First-principles data

* AlHfSc2C (P4/mmm, #123): DFT-PBEsol incompressibility 123 GPa
* Si5C3 (Amm2, #38): TM D(E) averaged from about 0.2 eV below to about 0.2 eV above EF 0.225 states/eV per atom